Computed values

Q: What does r2SCAN+U give for orthorhombic MnCs3O4 (No. 44)?
A: The mh* (∥ a) is 7.2 m0, the hole effective mass along [010] is 12 m0 and the hole effective mass along the c axis is 15 m0.

Task: estimate the r2SCAN+rVV10 result for rhombohedral ordered Rb0.5Na0.5BBr4 (No. 148).
Answer: energy separation between the two highest valence bands 0.00 eV

Task: estimate the r2SCAN+U+rVV10 result for tetragonal MnCs2Br4Cl2 (No. 139).
Answer: per-atom electron population of the occupied Cs(5p) states 6.0, band center ε_5p − E_VBM of occupied Cs states -6.52 eV, per-atom electron population of the occupied Mn(3d) states 5.1, band center ε_3d − E_VBM of occupied Mn states -4.21 eV, per-atom electron population of the occupied Br(4p) states 5.5 and band center ε_4p − E_VBM of occupied Br states -1.56 eV

Q: What does r2SCAN meta-GGA give for tetragonal Au6PtPd (No. 123)?
A: The second-order elastic constant C11 is 187 GPa, the second-order elastic constant C12 is 159 GPa, the second-order elastic constant C13 is 161 GPa, the second-order elastic constant C33 is 188 GPa, the second-order elastic constant C44 is 31.2 GPa and the second-order elastic constant C66 is 30.8 GPa.

Task: estimate the r2SCAN+rVV10 result for triclinic C12H15ClN4O3 (No. 2).
Answer: hole effective mass mh* at 11° from [010] 13 m0 and mh* (8° from a) 40 m0

Task: estimate the r2SCAN meta-GGA result for hexagonal AlPdCe (No. 189).
Answer: μ0M 0.20 T and degree of spin polarisation at the Fermi energy 47 %

Q: What does r2SCAN meta-GGA give for trigonal AlPdKF6 (No. 149)?
A: The Al–F nearest-neighbor distance is 1.82 Å, the Pd–F nearest-neighbor distance is 2.18 Å and the K–F nearest-neighbor distance is 2.65 Å.

Q: What does r2SCAN meta-GGA give for tetragonal ordered ScAs0.2P0.8 (No. 87)?
A: The interband contribution to ε2 at 0.5 eV is 2.6, the interband contribution to ε2 at 0.75 eV is 0.58, the interband contribution to ε2 at 1 eV is 4.3, the interband contribution to ε2 at 1.25 eV is 16, the interband contribution to ε2 at 1.5 eV is 16 and the interband contribution to ε2 at 2 eV is 14.

Q: What does r2SCAN meta-GGA give for tetragonal Pt6VTi (No. 123)?
A: The second-order elastic constant C11 is 364 GPa, the second-order elastic constant C12 is 200 GPa, the second-order elastic constant C13 is 196 GPa, the second-order elastic constant C33 is 366 GPa, the second-order elastic constant C44 is 141 GPa and the second-order elastic constant C66 is 146 GPa.

Q: What does r2SCAN+rVV10 give for C2H7N7O3 (Fdd2)?
A: The mean net atomic charge of C from Bader analysis is 1.03 e, the mean net atomic charge of H from Bader analysis is 0.33 e, the mean net atomic charge of O from Bader analysis is -0.58 e and the mean net atomic charge of N from Bader analysis is -0.38 e.

Task: estimate the r2SCAN+rVV10 result for YSb3Se6 (P21/m).
Answer: electric field gradient (EFG) Vzz at yttrium nuclei 1.27 ×10²¹ V/m² and Y-site field-gradient asymmetry parameter 0.80

Task: estimate the r2SCAN meta-GGA result for hexagonal BiCoMg14 (No. 187).
Answer: magnitude of ms(Co) with SOC 1.86 Bohr magnetons

Q: What does r2SCAN meta-GGA give for BaZn11 (I41/amd)?
A: The per-atom electron population of the occupied Ba(5p) states is 6.0, the centroid of the occupied Ba 5p PDOS (EF = 0) is -13.42 eV, the per-atom electron population of the occupied Zn(3d) states is 10 and the centroid of the occupied Zn 3d PDOS (EF = 0) is -7.76 eV.

Q: What does r2SCAN+rVV10 give for orthorhombic Ge(N2H6)F6·H2O (No. 62)?
A: The E_form is -1.5 eV atom⁻¹.

Q: What does r2SCAN shifted to the HSE06 gap give for LiZnPdF6 (P42nm)?
A: The no(589 nm) is 1.76 and the index of refraction along c at a wavelength of 589 nm is 1.77.

Task: estimate the r2SCAN meta-GGA result for Sr4Al6PoO12 (I-43m).
Answer: electric field gradient (EFG) Vzz at strontium nuclei 8.38 ×10²¹ V/m², Sr-site field-gradient asymmetry parameter 0.00, unsigned quadrupole coupling constant (QCC) of Sr 61.8 MHz, highest nuclear quadrupole resonance frequency of strontium 10.3 MHz, electric field gradient (EFG) Vzz at aluminum nuclei 1.52 ×10²¹ V/m² and Al-site field-gradient asymmetry parameter 0.00